DFT results

- indium gallium zinc oxide (R3m), Fe_Ga, ordered host, defect charge +1, spin moment 4 μ_B per defect, carrier scattering of phonons omitted, defect density 1E20/cm³, 300 K, single-mode RTA: r²SCAN + T-matrix and Boltzmann transport (remark: this method missed its lab check on dopants that give free carriers; the defect's scattering is probably a little low; leaves out scattering by the defect's spin or reorientation; the change in the bonds probably reaches beyond the atoms calculated; the real, disordered material conducts heat much less well) phonon frequency at 50% cumulative lattice thermal conductivity 1.7 THz, MFP at the 50% point of the phonon thermal conductivity accumulation function 190 nm
- 3C-silicon carbide (F-43m), Cl_i, charge state +1, free-carrier scattering neglected, defect concentration 1 × 10²⁰ cm⁻³, T = 300 K, RTA: PBEsol (partly with r²SCAN force constants) + T-matrix and Boltzmann transport (remark: the same calculation in r2SCAN missed its lab check on dopants that give free carriers; the defect's scattering is probably a little low; may not be converged in the phonon mesh; from a small supercell, whose images affect the defect strongly) phonon frequency at 50% cumulative lattice thermal conductivity 2.6 THz, MFP at the 50% point of the phonon thermal conductivity accumulation function 1200 nm
- cubic diamond (carbon), Ru_C, neutral defects, 1 × 10²⁰ cm⁻³, 300 K, RTA: r²SCAN + T-matrix and Boltzmann transport (remark: this method missed its lab check) phonon frequency at 50% cumulative lattice thermal conductivity 13 THz, MFP at the 50% point of the phonon thermal conductivity accumulation function 150 nm
- α-gallia (R-3c), Al_Ga, neutral defects, 1 × 10²⁰ cm⁻³, 300 K, RTA: PBEsol (partly with r²SCAN force constants) + T-matrix and Boltzmann transport (remark: the same calculation in r2SCAN missed its lab check) phonon frequency at 50% cumulative lattice thermal conductivity 2.5 THz, MFP at the 50% point of the phonon thermal conductivity accumulation function 67 nm
- wurtzite aluminum nitride (P6_3mc, hexagonal), Bi dopant on an Al site, q = +2, defect density 1×10²⁰ cm⁻³, RTA at 300 K, without phonon-carrier scattering: r²SCAN + T-matrix and Boltzmann transport (remark: this method missed its lab check on dopants that give free carriers; the defect's scattering is probably a little low) phonon frequency at 50% cumulative lattice thermal conductivity 6.9 THz, MFP at the 50% point of the phonon thermal conductivity accumulation function 50 nm